Computed values

Ru(0001) with one hcp-bound O atom per four top-layer Ru atoms (2×2 periodicity), Al atom (bonded to 2 C, and to O and Ru of the surface) of intact adsorbed AlHMe2, at a coverage of 0.99/nm² by r2SCAN+rVV10 (remark: partly dissociated, with a bond stretched by over 18%; at best metastable, as a reacted form is lower) -> bonded Al–C distance 1.96 Å, distance from adsorbate Al to the bonded surface O atom 1.87 Å, distance from adsorbate Al to the bonded surface Ru atom 2.96 Å, height relative to the topmost heavy atom of the surface before adsorption 1.3 Å
pristine NiSi(010) in the Pnma setting with b as the smallest lattice parameter, Al atom (in CH3AlCl; bonded to C and Cl, and to Ni and Si of the surface) of reacted AlMe2Cl (split into CH3AlCl (on Ni and Si) and CH3 (on Si)), at a coverage of 0.89/nm² by r2SCAN+rVV10 (remark: the thin slab distorts; the surface is metastable, as it has a lower form; other products may be lower) -> bonded Al–C distance 1.94 Å, bonded Al–Cl distance 2.21 Å, distance from adsorbate Al to the bonded surface Ni atom 2.39 Å, distance from adsorbate Al to the bonded surface Si atom 2.47 Å, height relative to the topmost heavy atom of the surface before adsorption 2.0 Å
surface-hydroxylated (0001) α-Al2O3 (areal density of bridging OH = 15.3 nm⁻²), Al atom (in CH3AlCl; bonded to C and Cl, and to 3 O of the surface) of the adsorbed product of the step O-H* + AlMe2Cl → O-AlMeCl* + CH4, at a coverage of 0.73/nm² by r2SCAN+rVV10 (remark: the product may have lower forms) -> bonded Al–C distance 2.00 Å, bonded Al–Cl distance 2.38 Å, minimum adsorbate–substrate bond length d(Al–O) 1.74 Å, distance from Al to the farthest surface O atom bonded to it 2.06 Å, height relative to the topmost heavy atom of the surface before adsorption 1.0 Å
β-Si3N4(0001) with 6.0 F and 6.0 NH per nm², Al atom (in C2H6Al; bonded to 2 C, and to F of the surface) of reacted AlMe3 (split into C2H6AlF (with F from the slab, with no bond to the surface) and CH3 (on Si)), at a coverage of 0.67/nm² by r2SCAN+rVV10 (remark: other products may be lower) -> bonded Al–C distance 1.94 Å, distance from adsorbate Al to the bonded surface F atom 1.69 Å, height relative to the topmost heavy atom of the surface before adsorption 2.1 Å